Simulation summary

Crystal	System	Theory	Remark	Result
bare Ru(0001) surface	reaction WF6 → WF5* + F* (dissociative adsorption), in-plane supercell area 1.01 nm²	RPBE//r²SCAN+rVV10	r2SCAN+rVV10 missed its lab check on barriers; a higher saddle may lie on the way; the saddle covers only a later part of the step; the saddle covers only part of the step	reverse barrier 0.26 eV
clean β-Si3N4(0001) surface	N atom (in C6H17N2Si; bonded to 2 C and Si, and to Si of the surface; N-C 1.50 Å, N-Si 2.06 Å, N-surface Si 1.81 Å) of reacted SiMe2(NMe2)2 (split into C6H17N2Si (on N and Si) and H (on N)), surface coverage 0.67 nm⁻²	PBEsol ΔSCF on r²SCAN+rVV10 geometries	its lab check passed, but had no case like this; the surface is metastable, as it has a lower form; other products may be lower	core-level N 1s binding energy (from the vacuum level of the adsorbate-free surface, calibrated to one measured line) 405.89 eV; core-level N 1s binding-energy shift (relative to the substrate's own line) 3.07 eV